{"formula": "NaInSnO4", "sg": "Pnma", "xc": "r2SCAN", "magnetic moment [μB/atom]": 0.0}
{"formula": "Cs2Bi4Se7", "sg": "P21/m", "xc": "r2SCAN+rVV10", "magnetic moment [μB/atom]": 0.0}
{"formula": "Li2FeI4", "sg": "P-42m", "xc": "r2SCAN", "magnetic moment [μB/atom]": 0.0}
{"formula": "copper cadmium beryllium selenide (CuCd24Be7Se32)", "sg": "P-43m", "xc": "r2SCAN+rVV10", "remark": "the magnetic order is undecided", "magnetic moment [μB/atom]": 0.0}
{"formula": "molybdenum tetraphosphide", "sg": "C2/c", "xc": "r2SCAN", "magnetic moment [μB/atom]": 0.0}
{"formula": "barium copper selenide (BaCu2Se2)", "sg": "Pnma", "xc": "r2SCAN+rVV10", "magnetic moment [μB/atom]": 0.0}
{"formula": "YRh16Pt7", "sg": "Cm", "xc": "r2SCAN", "magnetic moment [μB/atom]": 0.0}
{"formula": "cadmium thiogallate", "sg": "C2/m", "xc": "r2SCAN", "magnetic moment [μB/atom]": 0.0}
{"formula": "SrPd3In2", "sg": "P6/mmm", "xc": "r2SCAN+rVV10", "magnetic moment [μB/atom]": 0.0}
{"formula": "scandium magnesium nitride (Sc3MgN)", "sg": "Pm-3m", "xc": "r2SCAN", "magnetic moment [μB/atom]": 0.0}
{"formula": "Hf5Sn3", "sg": "P63/mcm", "xc": "r2SCAN", "magnetic moment [μB/atom]": 0.0}
{"formula": "1T-Gd2CCl2", "sg": "P-3m1", "xc": "r2SCAN+rVV10", "remark": "the magnetic order is undecided", "magnetic moment [μB/atom]": 0.0}
{"formula": "intermetallic BaZnIn", "sg": "C2/m", "xc": "r2SCAN", "magnetic moment [μB/atom]": 0.0}
{"formula": "PbCu2CdSe3S", "sg": "Cm", "xc": "r2SCAN", "magnetic moment [μB/atom]": 0.0}
{"formula": "Sc9Mg3O2", "sg": "P-3m1", "xc": "r2SCAN", "remark": "the magnetic order is undecided", "magnetic moment [μB/atom]": 0.0}
{"formula": "Cs10BiAsS8Cl4", "sg": "Imm2", "xc": "HSEsol", "magnetic moment [μB/atom]": 0.0}